Within r2SCAN, Cr at the (20-21)[1-210] symmetric tilt grain boundary in hcp Ru (substituting on the most compressed Ru site, one solute atom per 0.72 nm²) (remark: this method missed its lab check) is found to have a segregation energy from a substitutional site in bulk Ru (negative if bound) of -0.04 eV.